{"compound": "TaO2", "space_group": "P21/c", "method": "r²SCAN+rVV10", "formation energy [eV/atom]": -2.9}
{"compound": "Ta3Nb2Te4", "space_group": "Cm", "method": "HSE06 hybrid DFT", "near-Fermi-level density of states (DOS, window half-width ≈ 0.4 eV) [states/eV per atom]": 0.433}
{"compound": "Ni5Pd3B4", "space_group": "Cm", "method": "MACE-MPA-0 (machine-learned potential)", "modulus of rigidity (Hill average) [GPa]": 61.59, "E_VRH [GPa]": 166.4, "largest normal-mode wavenumber at the simulation cell's Brillouin-zone center [cm⁻¹]": 507.1, "VRH Poisson's ratio": 0.351, "longitudinal wave velocity of the polycrystalline aggregate [km/s]": 5.612, "polycrystalline transverse sound velocity [km/s]": 2.689}
{"compound": "Zr2MoAu", "space_group": "P4/mmm", "system": "neutral Mo vacancy defect, 32-atom cell, from the pure elements", "method": "HSE06 hybrid DFT", "remark": "doubtful: it includes the strain energy of another functional's geometry", "defect formation energy [eV]": 1.6}
{"compound": "La2PdAu3Ge4", "space_group": "P-4m2", "system": "Ga atom occupying a Ge lattice site (site 2 of 3), 1 in 16", "method": "HSE06 hybrid DFT", "near-Fermi-level density of states (DOS, window half-width ≈ 0.4 eV) [states/eV per atom]": 0.354}
{"compound": "Ti3MoCo2Si3", "space_group": "Amm2", "system": "(010) surface, 5.4 Å film", "method": "GGA-PBEsol", "γ_surf [J m-2]": 2.9}
{"compound": "Sr2MnS2F2", "space_group": "P-4m2", "system": "Cr atom occupying a Mn lattice site, 1 in 4", "method": "r²SCANh", "theoretical ε(lowest unoccupied) − ε(highest occupied) [eV]": 1.555, "total spin moment m_s of the cell [μB]": 1, "highest spin magnetic moment among all atomic sites [μB]": 4.349}
{"compound": "CoWP2", "space_group": "P63/mmc", "method": "r2SCAN meta-GGA", "length of lattice vector a [Å]": 3.291, "lattice constant c [Å]": 11.15, "calculated density [g/cc]": 9.677, "mean nearest-neighbour distance [Å]": 2.307, "smallest interatomic separation [Å]": 2.254}
{"compound": "Nb3WMo2", "space_group": "Imma", "method": "PET-OMAD-S (machine-learned potential)", "formation energy [eV/atom]": -0.1}
{"compound": "Pt3Se4Te2", "system": "neutral Te vacancy defect (site 2 of 2) in a sheet, 27-atom cell, from the pure elements", "method": "HSE06 hybrid DFT", "remark": "doubtful: it includes the strain energy of another functional's geometry", "defect formation energy [eV]": 2.2}
{"compound": "ScIn2CrO6", "space_group": "R3", "system": "Mn atom occupying a Cr lattice site, 1 in 4", "method": "r2SCAN meta-GGA", "length of lattice vector a [Å]": 5.337, "lattice constant c [Å]": 14.19, "average nearest-neighbor distance at the 6-coordinate dopant site [Å]": 2.037, "relative change in mean atomic volume [%]": 0.309}
{"compound": "CaMgTi2O6", "space_group": "Pmn21", "method": "rigid-ion Morse (force field)", "bulk elastic modulus [GPa]": 182}
{"compound": "Sc2VAlO6", "space_group": "R3", "system": "Ge atom occupying an Al lattice site, 1 in 4", "method": "HSEsol", "theoretical ε(lowest unoccupied) − ε(highest occupied) [eV]": 1.617, "total spin moment m_s of the cell [μB]": 9, "highest spin magnetic moment among all atomic sites [μB]": 2.205}
{"compound": "Ba5Ca", "system": "(10-10) film, about 13 Å thick ({11-20} on the underlying hexagonal axes), with Sr for the outermost Ba", "method": "r2SCAN meta-GGA", "work function Φ [eV]": 2.5}
{"compound": "Ga5Al2As6Sb", "space_group": "R3m", "system": "neutral Ga vacancy defect (site 4 of 5), 42-atom cell, from the pure elements", "method": "r2SCAN meta-GGA", "defect formation energy [eV]": 3.5}
{"compound": "GaAl4Sb5", "space_group": "I-4m2", "method": "HSE06 hybrid DFT", "mean atomic volume [Å³ per atom]": 29}
{"compound": "BaSr3Cu2", "space_group": "C2/m", "system": "(110) surface, 8.3 Å film", "method": "GGA-PBEsol", "γ_surf [J m-2]": 0.6}
{"compound": "Hf2Mn3Ga", "space_group": "R-3m", "system": "neutral Hf antisite on the Mn site, 24-atom cell", "method": "r2SCAN meta-GGA", "near-Fermi-level density of states (DOS, window half-width ≈ 0.4 eV) [states/eV per atom]": 0.792}
{"compound": "YPd2Sn", "space_group": "Fm-3m", "system": "(110) facet, 9.5 Å film", "method": "WC", "work function Φ [eV]": 3.2}
{"compound": "Sr2Au3Zn4Al", "space_group": "C222", "system": "Li atom occupying a Zn lattice site (site 2 of 3), 1 in 12", "method": "r2SCAN meta-GGA", "near-Fermi-level density of states (DOS, window half-width ≈ 0.4 eV) [states/eV per atom]": 0.409}
{"compound": "ordered Na0.5Li0.5O", "space_group": "P63/mmc", "system": "(11-20) facet, 4.9 Å film", "method": "WC", "ionization potential [eV]": 3.2}
{"compound": "Ba2GaSn6", "space_group": "Fm-3m", "method": "r2SCAN meta-GGA", "formation energy [eV/atom]": -0.4}
{"compound": "Au2Cu3", "space_group": "R-3m", "method": "PET-MAD-S 1.6 (machine-learned potential)", "remark": "without LO-TO splitting", "ω_max(Γ) [cm⁻¹]": 283}
{"compound": "YCo2In", "space_group": "Pmma", "method": "HISS", "near-Fermi-level density of states (DOS, window half-width ≈ 0.2 eV) [states/eV per atom]": 0.222, "spin polarisation of the electronic states near the Fermi level [%]": 41.24, "highest spin magnetic moment among all atomic sites [μB]": 2.131}
{"compound": "ScMnRh6", "space_group": "Pmmm", "system": "neutral Sc-on-Mn antisite, 32-atom cell", "method": "HISS", "total spin moment m_s of the cell [μB]": 4.399, "highest spin magnetic moment among all atomic sites [μB]": 4.370}
{"compound": "TiVMo2N4", "space_group": "P-6m2", "method": "PET-OMat-S (machine-learned potential)", "bulk elastic modulus [GPa]": 328}
{"compound": "Sn5Ge3Si4", "space_group": "Pm", "system": "Bi atom occupying a Sn lattice site (site 5 of 5), 1 in 10", "method": "HSE06 hybrid DFT", "energy of substitution [eV]": 0.8}
{"compound": "RuPdAs", "space_group": "F-43m", "system": "(110) facet, 12.1 Å film", "method": "DFT-LDA", "remark": "doubtful: it includes the strain energy of another functional's geometry", "γ_surf [J m-2]": 1.8}
{"compound": "MgLa2VO6", "space_group": "R-3", "system": "(11-20) facet, 11.1 Å film", "method": "GGA-PBEsol", "work function Φ [eV]": 3.5}
{"compound": "Y2Pt3AlGe4", "space_group": "P-4m2", "system": "Si atom occupying a Ge lattice site (site 3 of 3), 1 in 16", "method": "PET-MAD-S 1.6 (machine-learned potential)", "energy of substitution [eV]": -0.4}
{"compound": "InSbS3", "space_group": "C2/m", "system": "sheet, 1 layer", "method": "r²SCAN+D3(BJ)-ATM", "ionization potential [eV]": 6.0}
{"compound": "P2S3", "space_group": "Pmn21", "method": "HSE06+D3", "theoretical energy gap [eV]": 3.4}